Computed values

Within DFT-r2SCAN, CuZn2F8 (No. 12) is found to have a shear modulus of elasticity of 28.2 GPa, a modulus of elasticity in tension of 75.5 GPa, a Poisson ratio (ν) of 0.34, a ρ_calc of 4.67 g/cm3, a B of 72.7 GPa and a universal anisotropy of 2.4.
Within DFT-r2SCAN, LaPdGe2Si (No. 107) is found to have a shear modulus of elasticity of 46.1 GPa, a modulus of elasticity in tension of 120 GPa, a Poisson ratio (ν) of 0.30, a ρ_calc of 7.10 g/cm3, a B of 102 GPa and a universal anisotropy of 0.14.
Within DFT-r2SCAN, Ca4Al5Si6 (Cmc21) is found to have a shear modulus of elasticity of 39.4 GPa, a modulus of elasticity in tension of 97.4 GPa, a Poisson ratio (ν) of 0.24, a ρ_calc of 2.46 g/cm3, a B of 61.6 GPa and a universal anisotropy of 0.36.
Within DFT-r2SCAN, Pd2Pt3Al2 (C2/m) is found to have a shear modulus of elasticity of 33.9 GPa, a modulus of elasticity in tension of 94.6 GPa, a Poisson ratio (ν) of 0.39, a ρ_calc of 13.6 g/cm3, a B of 118 GPa and a universal anisotropy of 9.6.
Ca(VO)2(PO4)2·4H2O (P1) was studied in r2SCAN+U, where its shear modulus of elasticity equals 39.6 GPa, its modulus of elasticity in tension equals 102 GPa, its Poisson ratio (ν) equals 0.29, its ρ_calc equals 2.86 g/cm3, its B equals 79.5 GPa and its universal anisotropy equals 1.4.
ZrBe13 (Fm-3c) was studied in DFT-r2SCAN, where its shear modulus of elasticity equals 141 GPa, its modulus of elasticity in tension equals 308 GPa, its Poisson ratio (ν) equals 0.10, its ρ_calc equals 2.77 g/cm3, its B equals 127 GPa and its universal anisotropy equals 0.04. Measurements on ZrBe13 (Fm-3c) find a shear modulus of 131 GPa (D2_3), a Young's modulus of 324 GPa (266 K), a density of 2.7 g/cm³ (ceramic, 298 K) and a bulk modulus of 122 GPa (D2_3).
BaCu2SbAs (No. 129) was studied in DFT-r2SCAN, where its shear modulus of elasticity equals 31.1 GPa, its modulus of elasticity in tension equals 80.8 GPa, its Poisson ratio (ν) equals 0.30, its ρ_calc equals 7.01 g/cm3, its B equals 67.1 GPa and its universal anisotropy equals 0.06.
MgNi6P4 (P-6m2) was studied in DFT-r2SCAN, where its shear modulus of elasticity equals 58.5 GPa, its modulus of elasticity in tension equals 158 GPa, its Poisson ratio (ν) equals 0.35, its ρ_calc equals 6.41 g/cm3, its B equals 181 GPa and its universal anisotropy equals 0.09.
Within DFT-r2SCAN, Sr3Fe3N5 (No. 2) is found to have a shear modulus of elasticity of 45.6 GPa, a modulus of elasticity in tension of 119 GPa, a Poisson ratio (ν) of 0.30, a ρ_calc of 5.11 g/cm3, a B of 100 GPa and a universal anisotropy of 1.1.
Within DFT-r2SCAN, LiMg2Ga (No. 225) is found to have a shear modulus of elasticity of 30.5 GPa, a modulus of elasticity in tension of 74.7 GPa, a Poisson ratio (ν) of 0.22, a ρ_calc of 2.87 g/cm3, a B of 45.3 GPa and a universal anisotropy of 1.2.
Ba3PtAs4 (Immm) was studied in r2SCAN+rVV10, where its shear modulus of elasticity equals 22.7 GPa, its modulus of elasticity in tension equals 59.4 GPa, its Poisson ratio (ν) equals 0.31, its ρ_calc equals 6.30 g/cm3, its B equals 51.9 GPa and its universal anisotropy equals 0.44.
ScPd5Al (P4/mmm) was studied in DFT-r2SCAN, where its shear modulus of elasticity equals 55.3 GPa, its modulus of elasticity in tension equals 148 GPa, its Poisson ratio (ν) equals 0.34, its ρ_calc equals 9.00 g/cm3, its B equals 151 GPa and its universal anisotropy equals 0.43.